Task: estimate the G0W0@r2SCAN result for Ag4 Cd1 Sr1 (No. 65) (start: r²SCAN).
Answer: inelastic lifetime τ of 2 eV electrons in the G0W0 approximation 5.39 fs, λ_IMFP of electrons at an energy of 2 eV (G0W0) 4.2 nm, τ_h at 2 eV (G₀W₀) 5.3 fs, hole λ_inel (2 eV, G₀W₀) 4.9 nm and λ_IMFP of electrons at an energy of 5 eV (G0W0) 1.2 nm

Task: estimate the phonons alone in r2SCAN, at 300 K result for La6 N5 (No. 164) (spin-orbit: if heavy).
Answer: phonon-limited electrical resistivity at room temperature (r2SCAN, including any spin-orbit correction) 106.63 μΩ cm and electronic mean free path ℓ at room temperature from r²SCAN, with any spin–orbit coupling correction included 3.7 nm

Task: estimate the r2SCAN result for AgZn2InPo4 (I-42m).
Answer: cutoff MFP giving half of the total lattice thermal conductivity at room temperature by the BTE with the r2SCAN meta-GGA 72.8 nm and 4ph scattering rate Γ_4ph normalised by the total rate for heat-carrying modes at room temperature (BTE with r2SCAN force constants) 30.5 %

Task: estimate the r2SCAN+rVV10 result for the (131) surface of Bi1 Sc6 Te5 (No. 12).
Answer: work function φ 3.22 eV

Q: What does Boltzmann equation in r2SCAN give for Ge1 O5 Sc2 (No. 15)?
A: The ratio of coherence conductivity κ_c to total lattice thermal conductivity κ_L at room temperature (BTE with the r2SCAN functional) is 7.96 % and the average relative linewidth ⟨Γ/ω⟩ at room temperature from the r2SCAN phonon Boltzmann equation is 1.25 %.

Q: What does r2SCAN give for F6 Li2 Mn1 Zn1 (No. 146)?
A: The formation enthalpy is -2.90 eV per atom.

Task: estimate the r2SCAN result for Mg1 Te3 Zn2 (No. 44) (temperature: 300).
Answer: largest principal value of the lattice thermal conductivity tensor at room temperature calculated with the r²SCAN functional 14.38 W m⁻¹ K⁻¹, κ_L (avg., isotopically pure, 300 K, r2SCAN-BTE) 13.98 W m⁻¹ K⁻¹, 4ph scattering rate Γ_4ph normalised by the total rate for heat-carrying modes at room temperature (BTE with r2SCAN force constants) 19.4 %, cutoff MFP giving half of the total lattice thermal conductivity at room temperature by the BTE with the r2SCAN meta-GGA 409.9 nm, lattice thermal conductivity along the a axis at room temperature from the Boltzmann transport equation with r2SCAN 14.38 W m⁻¹ K⁻¹ and b-axis lattice thermal conductivity at room temperature from the Boltzmann transport equation with r2SCAN 13.15 W m⁻¹ K⁻¹

Task: estimate the AMSET in r2SCAN with spin-orbit coupling result for Be1 Se2 Zn1 (No. 122) (temperature: 300, carriers: holes, doping: 19).
Answer: AMSET-calculated hole mobility μ_h at room temperature 53 cm²/(V s), S (AMSET, p = 10¹⁹ cm⁻³, T = 300 K) 299 uV/K and p-type PF_max (AMSET, 300 K) 14.3 μW/(cm K²)

Q: What does an optimally tuned hybrid with spin-orbit coupling give for CuPN2 (I-42d)?
A: The theoretical band gap E_g is 3.81 eV.

Q: What does r2SCAN, with independent particles give for L21 Au2HfIn?
A: The imaginary part of the film's refractive index at 365 nm is 2.45 and the thin-film refractive index (n) at λ = 365 nm is 2.15.

Q: What does r2SCAN give for As2 Cd1 K4 (No. 166)?
A: The B_0 is 16 GPa.

Task: estimate the r2SCAN result for Lu3HfAs4 (Cmmm).
Answer: cell volume per atom 21.8 Å³/atom

Q: What does r2SCAN give for V1 W3 (No. 71)?
A: The theoretical band gap E_g is 0.00 eV.

Q: What does MPB, on r2SCAN+rVV10 with the gap of HSE06 give for Cd1 Ge1 Li2 Te4 (No. 121)?
A: The shortest wavelength with anomalous dispersion in a waveguide is 1038 nm.

Task: estimate the r2SCAN result for Bi4Mn3ScO12 (C2).
Answer: cell volume per atom 12.7 Å³/atom

Task: estimate the r2SCAN result for FeSi-type RuSi.
Answer: B_0 222 GPa